r2SCAN+rVV10 gives AlN (wurtzite), Sr content 8.33% and Zr content 8.33% of cation sites (fully relaxed, single Al40Sr4Zr4N48 SQS) (remark: not checked against measurements) a unit-cell edge length a of 3.219 Å and a lattice constant c of 5.093 Å.